non-crystalline InGaZnO₄, O atom (neighbours Ga at 1.84 Å (which has 4 O), Zn at 2.00 Å (4 O), In at 2.09 Å (4 O); 2.84 Å from the defect) at an O vacancy (charge +1; the missing O was bonded to 2 In and 1 Ga; nearest metals In at 1.7 Å, Ga at 1.9 Å, In at 2.3 Å, Ga at 3.7 Å and Ga at 3.7 Å) | r2SCAN (remark: not checked against measurements; a learned potential made the glass; this form is never the stable one in HSE06) | isotropic ¹⁷O hyperfine coupling -18.2 MHz | principal ¹⁷O hyperfine value (smallest in size) -9.4 MHz | principal ¹⁷O hyperfine value (middle in size) -9.7 MHz | principal ¹⁷O hyperfine value (largest in size) -35.4 MHz